Simulation summary

Q: What does r2SCAN+rVV10 give for the P$\bar{6}$m2 WN(10$\bar{1}$0)/Pnma MoO$_{3}$(100) interface (remark: this method failed a lab check: work of separation)?
A: The work of separation per unit area is 0.32 J/m^2.